DFT results

r2SCAN meta-GGA predicts that Si₃O₃N₂ (No. 9) has a shear modulus of 76 GPa and a Young modulus of 192 GPa.

r2SCAN meta-GGA gives KCuHfS₃ (No. 11) an average volume per atom of 22.2 Å³/atom.